Computed values

Cu3TaS3Te [R3m]; MACE-MPA-0 (machine-learned potential); volume: 22.9 Å3/atom
Au5Ag4Sb [P3m1]; DFT-HSE06; volume: 20.8 Å3/atom